Simulation summary

When BaSr2I6 (space group R-3m) is calculated with r2SCAN+rVV10, the formation energy is -2.22 eV/atom.